Simulation summary

Within r2SCAN+rVV10, triclinic InGa₂Se₂S (P1, #1) is found to have an exfoliation energy (E_exf) of 14.9 meV Å⁻².

Within r2SCAN+D4, MoO3 (C2221) is found to have an exfoliation energy (E_exf) of 28.9 meV Å⁻².

Within r2SCAN+D4, Li3(OH)2I (Pmmn) is found to have an exfoliation energy (E_exf) of 22.4 meV Å⁻².

monoclinic TaS₃ (P2₁/m, #11) was studied in vdW-DF3-opt2, where its exfoliation energy (E_exf) equals 28.1 meV Å⁻².

BiTeO3F (P21) was studied in r2SCAN+D4, where its exfoliation energy (E_exf) equals 39.9 meV Å⁻².

orthorhombic CrSeCl (Pmma, #51) was studied in r2SCAN+rVV10, where its exfoliation energy (E_exf) equals 15.6 meV Å⁻².

alpha-SnS (Pnma) was studied in r2SCAN+rVV10, where its exfoliation energy (E_exf) equals 31.2 meV Å⁻².